Calculated properties

* scheelite-type YVO₄ (space group I4₁/a), temperature: 600: Boltzmann equation in PET-MAD, on a structure that the potential relaxed and DFT didn't average phonon thermal conductivity at 600 K from Boltzmann transport with an ML potential 4.08 W/m·K, lattice thermal conductivity along the most conductive direction at 600 K from the Boltzmann transport equation with a machine-learned potential 4.46 W/m·K, lattice contribution to the thermal conductivity at 600 K, minimized over direction (Boltzmann equation, ML interatomic potential) 3.31 W/m·K, κL anisotropy (max/min) at 600 K from the phonon BTE with an ML potential 1.35, mean lattice contribution to the thermal conductivity at 600 K with all elements monoisotopic (Boltzmann equation, machine-learnt potential) 4.08 W/m·K, mean ratio of phonon linewidth to phonon frequency at 600 K from the Boltzmann equation with MLIP force constants 3.4 %
* AlVO₄ (space group C2/m), temperature: 600: Boltzmann equation in PET-MAD, on a structure that the potential relaxed and DFT didn't average phonon thermal conductivity at 600 K from Boltzmann transport with an ML potential 6.90 W/m·K, lattice thermal conductivity along the most conductive direction at 600 K from the Boltzmann transport equation with a machine-learned potential 9.61 W/m·K, lattice contribution to the thermal conductivity at 600 K, minimized over direction (Boltzmann equation, ML interatomic potential) 4.80 W/m·K, κL anisotropy (max/min) at 600 K from the phonon BTE with an ML potential 2.00, mean lattice contribution to the thermal conductivity at 600 K with all elements monoisotopic (Boltzmann equation, machine-learnt potential) 6.91 W/m·K, mean ratio of phonon linewidth to phonon frequency at 600 K from the Boltzmann equation with MLIP force constants 3.6 %
* tetragonal LaVO4 (space group I41/amd), temperature: 600: Boltzmann equation in PET-MAD (on a structure that the potential relaxed and DFT didn't) average phonon thermal conductivity at 600 K from Boltzmann transport with an ML potential 3.30 W/m·K, lattice thermal conductivity along the most conductive direction at 600 K from the Boltzmann transport equation with a machine-learned potential 4.50 W/m·K, lattice contribution to the thermal conductivity at 600 K, minimized over direction (Boltzmann equation, ML interatomic potential) 2.70 W/m·K, κL anisotropy (max/min) at 600 K from the phonon BTE with an ML potential 1.63, mean lattice contribution to the thermal conductivity at 600 K with all elements monoisotopic (Boltzmann equation, machine-learnt potential) 3.30 W/m·K, mean ratio of phonon linewidth to phonon frequency at 600 K from the Boltzmann equation with MLIP force constants 5.2 %
* thortveitite-type Y₂Si₂O₇, temperature: 600: Boltzmann equation in PET-MAD, on a structure that the potential relaxed and DFT didn't average phonon thermal conductivity at 600 K from Boltzmann transport with an ML potential 4.47 W/m·K, lattice thermal conductivity along the most conductive direction at 600 K from the Boltzmann transport equation with a machine-learned potential 5.58 W/m·K, lattice contribution to the thermal conductivity at 600 K, minimized over direction (Boltzmann equation, ML interatomic potential) 3.47 W/m·K, κL anisotropy (max/min) at 600 K from the phonon BTE with an ML potential 1.61, mean lattice contribution to the thermal conductivity at 600 K with all elements monoisotopic (Boltzmann equation, machine-learnt potential) 4.48 W/m·K, mean ratio of phonon linewidth to phonon frequency at 600 K from the Boltzmann equation with MLIP force constants 3.7 %